DFT results

NaCa₂TiO₄ (space group C2/c) | r2SCAN | theoretical density 3.63 g/cc | ΔE vs. competing phases 59 meV atom⁻¹ | crystal binding energy relative to isolated atoms 5.57 eV/atom
MgAuIn (space group Pnma) | r2SCAN | theoretical density 9.02 g/cc | ΔE vs. competing phases 57 meV atom⁻¹ | crystal binding energy relative to isolated atoms 2.92 eV/atom | DOS at E_F 0.30 per eV per atom
PdCl₂ (space group Cccm) | r²SCAN+rVV10 | theoretical density 4.47 g/cc | ΔE vs. competing phases 85 meV atom⁻¹ | crystal binding energy relative to isolated atoms 2.98 eV/atom [expt.: PdCl2 (phase not stated): cohesive energy 2.83 eV per atom (heats of formation); PdCl2 (rhombic, Pnnm): density 4 g/cm³]
Na3MoCl6 (space group P63/mcm) | r²SCAN+rVV10 | theoretical density 2.36 g/cc | ΔE vs. competing phases 18 meV atom⁻¹ | crystal binding energy relative to isolated atoms 3.50 eV/atom
MgAgAu (space group P-3m1) | r2SCAN | theoretical density 10.37 g/cc | ΔE vs. competing phases 35 meV atom⁻¹ | crystal binding energy relative to isolated atoms 3.04 eV/atom | DOS at E_F 0.29 per eV per atom
Rb₂LuYO₄ (space group P2/m) | r2SCAN | theoretical density 6.22 g/cc | ΔE vs. competing phases 4 meV atom⁻¹ | crystal binding energy relative to isolated atoms 5.61 eV/atom
PbMnO₃ (space group P1) | r²SCAN+rVV10 | theoretical density 7.11 g/cc | ΔE vs. competing phases 139 meV atom⁻¹ | crystal binding energy relative to isolated atoms 4.69 eV/atom | DOS at E_F 0.20 per eV per atom
La₂ZrSeS₄ (space group Pbam) | r²SCAN+rVV10 | theoretical density 5.12 g/cc | ΔE vs. competing phases 64 meV atom⁻¹ | crystal binding energy relative to isolated atoms 5.90 eV/atom
Er₂RhGe₂ (space group C2/m) | PBE | theoretical density 9.53 g/cc | ΔE vs. competing phases -4 meV atom⁻¹ | DOS at E_F 0.45 per eV per atom
EuPd3Si2 (space group P6/mmm) | PBE | theoretical density 8.22 g/cc | ΔE vs. competing phases 63 meV atom⁻¹ | crystal binding energy relative to isolated atoms 4.44 eV/atom | DOS at E_F 0.77 per eV per atom
Zr₈Co₉Sb₈ (space group F4̄3m) | r2SCAN | theoretical density 8.20 g/cc | ΔE vs. competing phases 71 meV atom⁻¹ | crystal binding energy relative to isolated atoms 5.00 eV/atom | DOS at E_F 0.17 per eV per atom
NaFe₂VS₄ (space group Cm) | r²SCAN+rVV10 | theoretical density 3.04 g/cc | crystal binding energy relative to isolated atoms 4.42 eV/atom